Ta6MoN7 (P-62m); r²SCAN; magnetic moment: 0.00 μB per atom
Mn4GeSi (P2/m); r²SCAN; highest magnetic moment on any atom: 3.41 μ_B; magnetic polarization J: 0.00 T; unsigned degree of spin polarisation at EF: 0.00 %
Mg5Tc2N8 (Pm); r²SCAN; magnetic moment: 0.00 μB per atom
Ba7AgGa5Se15 (P31c); r2SCAN+rVV10; bulk modulus B0: 34 GPa
EuUO4 (Cmmm); HSE; computed direct gap Eg^dir: 1.45 eV
ZrSn2 (P6222); HSE; volume per atom: 22.5 Å³ per atom
TlNi15CrSi7O32 (R3m); r2SCAN+U; modulus of rigidity (G): 95 GPa; E: 248 GPa
In2GaAlP4 (P2221); r2SCAN+rVV10; volume per atom: 22.7 Å³ per atom